Calculated properties

## Ti5Ta2Pd [Fmm2], neutral Ti vacancy (site 1 of 3), 32-atom cell, from the pure elements
GGA-PBEsol results
formation energy: 1.55 eV

## Ga [Cmcm], (110) surface, 7.9 Å film
DFT-LDA results
remark: doubtful
work function: 4.00 eV
observed: Ga (phase not stated): work function = 4.2 eV (polycrystal or average over low-index faces)